Simulation summary

At the r²SCAN level, orthorhombic platinum nickel silicide Pt₆Ni₅Si (010) (space group Cmmm) (11.5 Å film) shows a density of states within about 0.2 eV of the Fermi level of 0.962 states/eV per atom, a spin polarisation near the Fermi level of -61.11 % and a largest spin moment on one atom of 1.081 μB.
According to AM05, In3S4 (space group Cmmm) has a density of states within about 0.4 eV of the Fermi level of 0.139 states/eV per atom.